DFT results

r2SCAN+D3(BJ) run on NbW3Se6Te2 in P3m1, trigonal finished: near-Fermi-level density of states (DOS, window half-width ≈ 0.4 eV) = 0.254 states/eV per atom
DFT (r2SCAN) run on cubic perovskite SrVO3 finished: near-Fermi-level density of states (DOS, window half-width ≈ 0.2 eV) = 0.292 states/eV per atom, spin polarization near the Fermi level = 92.32 %, largest local spin magnetic moment μ_spin = 0.882 Bohr magnetons